{"formula": "monoclinic ZrO2 (-111) slab, initially bare and then modified by exchanging O for 2 Cl (3.0 per nm²)", "case": "recoil ejection of ZrCl from the surface, kick along the outward normal to the group ZrCl as a whole with ligands that it shared with its neighbours, which has 4 Zr-O, 1 Zr-Cl and 1 Cl-Zr bonds to the surface and whose Zr lies 2.35 Å below the highest atom, 1.33 nm² cell at 0 K, one trajectory after a recoil of 21.91 eV, the departing fragment being the kicked atoms with any ligands that hung on them, less any that have broken away", "xc": "r2SCAN molecular dynamics", "magnetic moment within the departing fragment's atomic spheres at 89.89 fs [μ_B]": 0.00, "magnetic moment within the departing fragment's atomic spheres at 112.39 fs [μ_B]": 0.00, "magnetic moment within the departing fragment's atomic spheres at 136.26 fs [μ_B]": 0.00, "magnetic moment within the departing fragment's atomic spheres at 173.95 fs [μ_B]": 0.00, "magnetic moment within the departing fragment's atomic spheres at 224.61 fs [μ_B]": 0.00, "magnetic moment within the departing fragment's atomic spheres at 302.43 fs [μ_B]": 0.09}
{"formula": "low-cristobalite SiO2(101) with 4.9 single silanol groups per nm², then 3.7 HF per nm² added", "case": "recoil ejection of HF from the surface, kick along the outward normal to the group HF as a whole, which has no covalent bonds to the surface and whose F lies 0.45 Å below the highest atom, 1.63 nm² cell at 0 K, one trajectory after a recoil of 1.359 eV, the departing fragment being the kicked atoms with any ligands that hung on them, less any that have broken away", "xc": "r2SCAN molecular dynamics", "remark": "may be off, as the trajectory didn't conserve energy well", "magnetic moment within the departing fragment's atomic spheres at 14.8 fs [μ_B]": 0.00, "magnetic moment within the departing fragment's atomic spheres at 28.3 fs [μ_B]": 0.00, "magnetic moment within the departing fragment's atomic spheres at 43.3 fs [μ_B]": 0.00, "magnetic moment within the departing fragment's atomic spheres at 59.8 fs [μ_B]": 0.00, "magnetic moment within the departing fragment's atomic spheres at 79.3 fs [μ_B]": 0.00, "magnetic moment within the departing fragment's atomic spheres at 101.8 fs [μ_B]": 0.00}
{"formula": "monoclinic HfO2 (-111) slab, initially bare and then modified by exchanging O for 2 Cl (5.3 per nm²)", "case": "recoil ejection of HfCl2 from the surface, kick along the outward normal to the group HfCl2 as a whole with ligands that it shared with its neighbours, which has 4 Hf-O and 2 Cl-Hf bonds to the surface and whose Hf lies 5.73 Å below the highest atom, 1.31 nm² cell at 0 K, one trajectory after a recoil of 19.99 eV, the departing fragment being the kicked atoms with any ligands that hung on them, less any that have broken away", "xc": "r2SCAN molecular dynamics", "remark": "may be off, as the trajectory didn't conserve energy well", "magnetic moment within the departing fragment's atomic spheres at 363.38 fs [μ_B]": 0.00, "magnetic moment within the departing fragment's atomic spheres at 404.12 fs [μ_B]": 0.00, "magnetic moment within the departing fragment's atomic spheres at 448.19 fs [μ_B]": 0.00, "magnetic moment within the departing fragment's atomic spheres at 492.64 fs [μ_B]": 0.00}
{"formula": "Si(110) with an on-top H monolayer (one per top Si) plus an additional 2.4 HCl per nm²", "case": "recoil ejection of SiHCl2 from the surface, kick along the outward normal to the group SiHCl2 as a whole, which has 1 Si-Si bond to the surface and whose Si lies 1.19 Å below the highest atom, 1.25 nm² cell at 0 K, one trajectory after a recoil of 6.352 eV, the departing fragment being the kicked atoms with any ligands that hung on them, less any that have broken away", "xc": "r2SCAN molecular dynamics", "magnetic moment within the departing fragment's atomic spheres at 145.99 fs [μ_B]": 0.00, "magnetic moment within the departing fragment's atomic spheres at 187.79 fs [μ_B]": 0.00}